Computed values

## monoclinic TaPt₂S₃Se₃ (Cm), 2D sheet, number of layers: 2
HSE06+D3(BJ) results
remark: doubtful
work function: 4.6 eV

## AgFeO₂, slab model of the (001) surface, thickness ≈ 10 Å, indices referred to the ordered cell, Cu substituted for the outermost Ag
GGA-PBEsol results
work function: 4.6 eV

## Ca4PbTe5 (I4/mmm), (100) surface, 6.7 Å film
LDA results
work function: 4.0 eV

## tetragonal CaMgY₂(110) slab (P4/mmm), 7.9 Å thick
GGA-PBEsol results
work function: 3.1 eV

## Hf2S (P-3m1), (11-20) surface, 8.5 Å film
r²SCAN results
work function: 3.3 eV

## trigonal SrMgAg₂Ga₂(101̄0) slab (P3̄m1), 11.6 Å thick
GGA-PBEsol results
work function: 4.2 eV

## hexagonal LaNiGe(112̄0) slab (P6₃/mmc), 6.2 Å thick
r²SCAN+rVV10 results
work function: 3.5 eV

## Au8Ag3, (100) film, about 13 Å thick ({510} on the underlying cubic axes)
HSE results
work function: 4.7 eV

## tetragonal Ta₅Nb₄Pd(110) slab (P4/mmm), 9.3 Å thick
r²SCAN results
work function: 4.6 eV

## orthorhombic Y₂ScAu(010) slab (Imm2), 7.6 Å thick
LDA results
work function: 3.6 eV

## tetragonal BaZnBiSb(100) slab (I4/mmm), 6.8 Å thick
HSE results
work function: 3.7 eV

## trigonal CoAg₂Cu₃(101̄0) slab (P3̄m1), 9.2 Å thick
GAM results
work function: 4.2 eV